DFT results

HSEsol predicts that half-Heusler TiNiGe (F-43m) (+0.8% uniaxial strain along [111]) has a computed band gap of 0.9 eV.
hybrid DFT (HSE06) predicts that Cs₂NaCoC₆N₆ (Fm3̄m, no. 225) (+2.4% (001) biaxial strain) has a computed band gap of 6.8 eV.
HSE03 gives BaLa₂FeO₆ (R3̄, no. 148) a computed band gap of 2.5 eV.
DFT (LDA) predicts that Ti2GaC MAX phase (P63/mmc) (-2.4% uniaxial strain along [0001]) has a computed band gap of 0.0 eV.
BEEF-vdW predicts that Li₄Sr₄As₃P (Pm, no. 6) (at a pressure of 2 GPa) has a computed band gap of 1.2 eV.
DFT (LDA) gives Ga₆AlN₂P₅ (Cm, no. 8) a computed band gap of 0.8 eV.
DFT (LDA) predicts that Mn₂C (I4/mcm, no. 140) has a computed band gap of 0.0 eV.
DFT-PBEsol gives Mn₃Ag₂ (I4/mmm, no. 139) (remark: doubtful) a computed band gap of 0.0 eV.
hybrid DFT (HSE06) gives Pb3SrTa2S9 (P-3m1) a computed band gap of 1.4 eV.
DFT (LDA) gives U₂RuGa₈ (P4/mmm, no. 123) (uniaxial strain ε = +0.8% along [001]) (remark: not the ground state) a computed band gap of 0.0 eV.
PBEsol+DMFT predicts that TaMnIr₂ (Pmmm, no. 47) (at a pressure of 4 GPa) (remark: not the ground state) has a computed band gap of 0.0 eV.
HSE12 gives Pt₂NiPdSe₈ (P1̄, no. 2) (at the lattice parameters of Pt₂NiPdS₈) a computed band gap of 0.0 eV.
HISS gives Fe₅Hg (Cmmm, no. 65) a computed band gap of 0.0 eV.
hybrid DFT (HSE06) gives K₆AsBi (P6̄m2, no. 187) (-1% (101̄0) biaxial strain) a computed band gap of 0.5 eV.
r2SCAN+SOC predicts that CS2 (P42/mnm) (at 3 GPa) has a computed band gap of 2.3 eV.
DFT (r2SCAN) gives Ti₃Sn (Pm3̄m, no. 221) (+2.4% (110) biaxial strain) a computed band gap of 0.0 eV.